Calculated properties

[optB86b-vdW] parallel bilayer of GaSe-type AlSe on SnS2 in AbC BccB stacking, site order bottom to top, uppercase = anion, coherently strained layers (remark: not checked against measurements): electrostatic potential step Δφ across the slab (vacuum above minus below) = 134.7 mV, interlayer shear phonon frequency with the layers treated as rigid = 16.8 1/cm, interlayer breathing mode of rigid layers = 32.1 1/cm
[DFT-HSE06] α-quartz silicon(IV) oxide, Hf at the Si position next to a Cu interstitial, charge +2, spin 1/2, about C1 symmetry, nucleus: O with 2 Si at 1.65 to 1.66 Å and 1 Cu at 2.24 Å, 2.24 Å from the atom with the most spin: ¹⁷O principal hyperfine coupling constant (smallest in magnitude) = -13.0 MHz, ¹⁷O HFC principal value Aii (second largest in magnitude) = -13.0 MHz, largest-magnitude principal value of the ¹⁷O hyperfine tensor = -30.9 MHz, core contribution to the ¹⁷O Fermi contact term = 4.17 MHz
[r²SCAN ΔSCF] α-aluminum(III) oxide (R-3c), Hf at the Al position next to N at the O position, charge 0, atom: Al with 1 N at 1.84 Å and 5 O at 1.87 to 2.01 Å, 1.8 Å from the defect (remark: such values missed their lab check, which had only other elements): Al 2p core-level shift (CLS) referenced to the ideal bulk crystal = -0.62 eV, initial-state component of the aluminum 2p XPS chemical shift, referenced to the defect-free host = -0.48 eV, final-state contribution to the Al 2p core-level shift relative to the perfect crystal = -0.14 eV
[r²SCAN+rVV10] Si(111) surface with its remaining dangling bonds terminated by H, reaction AsH2C(CH3)3(g) → AsHC(CH3)3* + H* (dissociative adsorption) at two neighbouring top atoms (bare Si and bare Si), surface cell area 1.15 nm² (remark: this method missed its lab check on barriers): activation energy from the adsorbed state = 0.05 eV, ETS relative to separated reactants = -1.13 eV, energy barrier of the reverse step = 1.59 eV
[r²SCAN + T-matrix] rutile tin(IV) oxide, Ca at the Sn position, charge state -2 (remark: not checked against measurements; the defect's scattering is probably a little low; a charged defect's resonance can depend on the cell's size): lowest-lying phonon scattering resonance frequency, phase-shift derived, sharp or broad = 6.3 THz
[CCSD(T)//ωB97X-D3(BJ)] gaseous V(iPr)Cl3, name: trichloro(isopropyl)vanadium (remark: not checked against measurements; a large triples correction; this method's vertical and adiabatic electronic energies are in an impossible order, so at least one is poor): vertical ionization potential = 8.34 eV
[HSE06 on r²SCAN geometries] amorphous In-Ga-Zn oxide (In:Ga:Zn = 2:3:1), Zn atom (bonded to 4 O; 3.90 Å from the defect) at interstitial H (charge -1; as a hydroxyl; nearest metals Ga at 2.4 Å, Ga at 2.5 Å, In at 2.6 Å, Ga at 2.8 Å and In at 3.2 Å) (remark: such values missed their lab check; a learned potential made the glass; the structure isn't a minimum in HSE06; metals trap two of the electrons, and in HSE06 such forms are almost never as stable as charge +1; the sign means little, as η is near 1): QCC C_Q for Zn-67 = 8.1 MHz
[LAK on r²SCAN geometries] amorphous 5:1:6 indium-gallium-zinc oxide, Zn atom (bonded to 4 O; 3.99 Å from the defect) at interstitial H (charge -1; as H on metal; nearest metals Zn at 1.6 Å, Zn at 1.7 Å, In at 3.1 Å, In at 3.4 Å and Zn at 3.4 Å) (remark: such values missed their lab check; a learned potential made the glass; usually not the lowest form at this charge; includes a lasting rearrangement of the glass; the sign means little, as η is near 1): QCC C_Q for Zn-67 = -15.3 MHz